Calculated properties

hybrid DFT (HSE06) gives orthorhombic Ca₂BN₂F [#62] a theoretical min. direct gap of 4.133 eV.
OFR2 predicts that Hf substituting for Ti in TiNb4WC4 [P-1] (1 in 4) has a density of electronic states g(E) within roughly 0.4 eV on either side of the Fermi level of 0.417 states/eV per atom.
rev-vdW-DF2 predicts that rhombohedral Ta₃C₂ [#166] has a density of electronic states g(E) within roughly 0.4 eV on either side of the Fermi level of 0.333 states/eV per atom.
DFT-PBEsol gives orthorhombic MgIn₂CuAl₃Ge₂ [#38] a density of electronic states g(E) within roughly 0.4 eV on either side of the Fermi level of 0.351 states/eV per atom and a mixing enthalpy with respect to P6̄2m Mg₃CuAl₃Ge₂ and P6̄2m In₃CuAl₃Ge₂ of 11.23 meV per atom.
DFT (r2SCAN) gives hexagonal Nb₄NiInC₂ [#187] a density of electronic states g(E) within roughly 0.4 eV on either side of the Fermi level of 0.475 states/eV per atom.
SevenNet-0 (machine-learned potential) gives the hexagonal HfZr₂(101̄0) surface [#191] (8.6 Å film) a specific surface energy of 1.37 J/m2.
PET-OMAD-S (machine-learned potential) gives the neutral gold vacancy (V(Au)) (14-fold site) in triclinic SrAu₁₀Zn₂ [#2] (26-atom cell, from the pure elements) a formation energy E_f of 0.48 eV.
DFT (r2SCAN) gives As substituting for Mg in AlB2-type MgB2 [P6/mmm] (1 in 18) a density of electronic states g(E) within roughly 0.4 eV on either side of the Fermi level of 0.208 states/eV per atom.
optB88-vdW predicts that SrZn3Sb3 [R-3] (remark: doubtful) has a density of electronic states g(E) within roughly 0.4 eV on either side of the Fermi level of 0.387 states/eV per atom.
hybrid DFT (HSE06) predicts that the tetragonal CsCuF₃(100) surface [#127] (9.7 Å film) has a net spin moment of 0.20 μB/atom.
DFT (LDA) predicts that nitrogen on the oxygen site (N(O)) (site 2 of 3) in orthorhombic Sr₂Cu₃O₅ [#65] (1 in 20) (remark: doubtful: it includes the strain energy of another functional's geometry) has a substitution energy E_sub of 3.48 eV.
DFT (r2SCAN) gives a neutral tantalum interstitial (Taᵢ) in rhombohedral Cu₃TaS₃Te [#160] (32-atom cell) a theoretical maximum gap around the Fermi energy of 0.478 eV and a theoretical electronic gap between occupied and empty levels of 0.162 eV.